Calculations on an O atom (bonded to 2 In, 1 Ga and 1 Zn; 2.97 Å from the defect) at an O vacancy holding one H (charge -1; as H on metal; the missing O was bonded to 2 In and 1 Ga; nearest metals Ga at 1.7 Å, In at 1.8 Å, In at 2.2 Å, Ga at 3.3 Å and Zn at 3.5 Å) in a-InGaZnO₄ model prepared by cooling at 3 K/ps with LAK on r2SCAN geometries (remark: such values missed their lab check; a learned potential made the glass; it may ionize in a larger cell; metals trap two of the electrons, and in HSE06 such forms are almost never as stable as charge +1; the sign means little, as η is near 1) yield a nuclear quadrupole coupling constant C_Q of ¹⁷O of -2.43 MHz.